Formula & Symmetry & Method & B$_{0}$ [GPa] \\
\hline
GdPdZn$_{2}$Al & Imm2 & r²SCAN & 94 \\
Bi$_{2}$SO$_{6}$ & Ccce & PBEsol & 115 \\
CoPtNi & Imm2 & r²SCAN & 228 \\
Cs$_{2}$TlInO$_{4}$ & P2/m & MACE-MPA-0 (machine-learned potential) & 74 \\